First-principles data

The Ta_Hf–La_Hf pair in polar orthorhombic hafnia in Pca2_1 (most stable configuration of each charge state) was studied in DD-r2SCAN (remark: not checked against measurements), where its (-/3-) defect level above the top of the valence band equals 5.74 eV, its pressure coefficient of ε(-1/-3) − EV equals 15 meV/GPa and its pressure coefficient of the (-1/-3) transition level relative to the conduction band, as depth below the CBM equals -4 meV/GPa. The Ir_Y defect in rhombohedral yttrium oxyfluoride in R-3m was studied in HSE (remark: spin-orbit coupling matters here, and is left out; less sure for a partly filled d or f shell; the host's gap may be too narrow), where its (2+/0) defect level above the top of the valence band equals 2.44 eV, its (2+/0) defect level below the bottom of the conduction band equals 4.20 eV, its (0/-) defect level above the top of the valence band equals 3.12 eV, its (0/-) defect level below the bottom of the conduction band equals 3.52 eV, its (-/2-) defect level above the top of the valence band equals 3.85 eV and its (-/2-) defect level below the bottom of the conduction band equals 2.79 eV. Within rev-vdW-DF2, W-substitutional Lu in freestanding ML 2H-WSe2 (remark: such values missed their lab check) is found to have a (-/2-) defect level above the top of the valence band of 1.51 eV, a (-/2-) defect level below the bottom of the conduction band of 0.09 eV and a (-1/-2) charge transition level relative to the vacuum level of -3.80 eV. The O_i–Hf_Al pair in α-aluminum oxide in R-3c (most stable configuration of each charge state) was studied in r²SCAN (remark: not checked against measurements), where its (+/-) defect level above the top of the valence band equals 2.54 eV, its pressure coefficient of ε(+1/-1) − EV equals -3 meV/GPa and its pressure coefficient of the (+1/-1) transition level relative to the conduction band, as depth below the CBM equals 53 meV/GPa. When BN (h-BN, P63/mmc) is measured, the defect level below the conduction band is 0.6 eV (for O, donor, O on N site). When BN (hexagonal, P63/mmc) is measured, the defect level below the conduction band is 0.56 eV (for O, donor, O on N site, temperature-dependent resistivity). Within HISS, O on N's site in h-BN in P63/mmc (net spin 0 μB at charge +1 and 1 μB at charge 0) (remark: this method missed its lab check) is found to have a (+/0) defect level above the top of the valence band of 5.32 eV and a (+/0) defect level below the bottom of the conduction band of 0.94 eV. Interstitial Pt in zinc-blende GaP in F-43m was studied in DD-RSH-CAM (remark: a lower state may be missing; spin-orbit coupling matters here, and is left out; less sure for a partly filled d or f shell; a charge may not be stable; this method missed its lab check), where its (2+/+) defect level above the top of the valence band equals 0.09 eV and its (2+/+) defect level below the bottom of the conduction band equals 2.23 eV. The Cr_Si defect in silicon carbodiimide nitride in Aea2 was studied in DD-RSH-CAM (remark: less sure for a partly filled d or f shell; a charge may not be stable; the carriers may be the host's own; this method missed its lab check), where its (2+/+) defect level above the top of the valence band equals 0.21 eV, its (2+/+) defect level below the bottom of the conduction band equals 7.25 eV, its (2-/4-) defect level above the top of the valence band equals 7.42 eV and its (2-/4-) defect level below the bottom of the conduction band equals 0.04 eV. The Co_i defect in ordered Hf0.5Zr0.5O2 in P-1 (ordered phase of the alloy) was studied in r2SCAN with HSE06 band edges (remark: a lower state may be missing; less sure for a partly filled d or f shell; the host's gap may be too narrow), where its (3+/2+) defect level above the top of the valence band equals 1.34 eV, its (3+/2+) defect level below the bottom of the conduction band equals 4.03 eV, its (2+/+) defect level above the top of the valence band equals 3.02 eV, its (2+/+) defect level below the bottom of the conduction band equals 2.36 eV, its (+/0) defect level above the top of the valence band equals 4.11 eV and its (+/0) defect level below the bottom of the conduction band equals 1.27 eV. The V_N–Hf_Al pair in aluminum nitride (net magnetization 2 μB (q = 0), 1 μB (q = -1)) was studied in HISS (remark: this method missed its lab check), where its (0/-) defect level above the top of the valence band equals 4.86 eV and its (0/-) defect level below the bottom of the conduction band equals 1.76 eV. Within HISS, the V_Ga–Ca_Ga pair in beta-gallium(III) oxide (Ga sites with 4 O ligands, mean bond length 1.84 Å, and 6 O ligands, mean bond length 2.00 Å, net spin moment 0 μB when the charge is -2 and 1 μB when it is -3, metastable geometry at charge -2) (remark: one charge is never the lowest (negative U); may be a broken-symmetry spin state; the pair isn't bound at some charges; an unsure charge correction; this method missed its lab check) is found to have a (2-/3-) defect level above the top of the valence band of 2.29 eV and a (2-/3-) defect level below the bottom of the conduction band of 3.10 eV. The V_O–Al_Si pair in hafnon (hafnium orthosilicate) (most stable configuration of each charge state) was studied in DD-r2SCAN (remark: not checked against measurements), where its (+/0) defect level above the top of the valence band equals 4.62 eV, its pressure coefficient of ε(+1/0) − EV equals -10 meV/GPa and its pressure coefficient of the (+1/0) transition level relative to the conduction band, as depth below the CBM equals 35 meV/GPa. The Pt_i defect in ordered Mg0.75Cd0.25Te in P-43m (ordered phase of the alloy) was studied in HSE (remark: a lower state may be missing; spin-orbit coupling matters here, and is left out; less sure for a partly filled d or f shell; the host's gap may be too narrow; this method missed its lab check), where its (+/0) defect level above the top of the valence band equals 0.64 eV and its (+/0) defect level below the bottom of the conduction band equals 2.11 eV.